crystal; symmetry; functional; volume per atom [Å3/atom]
N2O2RbY2Zr; #166; r²SCAN+rVV10; 15